| crystal | case | theory | remark | result |
|---|---|---|---|---|
| O vacancy near the SiO2/strained-Si0.75Ge0.25(001) interface, strain set by Si | 2.0 Å into the amorphous SiO2 from interface 1, total charge 0, reaction: Si-Si + H2O → Si-OH + H-Si | r2SCAN + transition-state theory with a kT/h prefactor | one path at one site in one model; not checked against measurements | log10 of the zero-point-corrected forward rate per second (at 125 °C) 1.2; log10 of the zero-point-corrected forward rate per second (at 400 °C) 6.2; log10 of the zero-point-corrected reverse rate per second (at 125 °C) -14.4; log10 of the zero-point-corrected reverse rate per second (at 400 °C) -3.0 |
| SiO2 on Si(001), model 2 | Si dangling bond (backed by three Si, a centre of the Pb family) near the interface, 1.1 Å into the Si from interface 1, total charge 0, reaction: Si• + H2 → Si-H + H | HISS + transition-state theory with a kT/h prefactor | one path at one site in one model; the released atom ends up bonded, not free; the same calculation in HSE06 missed its lab check | log10 of the zero-point-corrected forward rate per second (at 125 °C) 0.6; log10 of the zero-point-corrected forward rate per second (at 400 °C) 5.8 |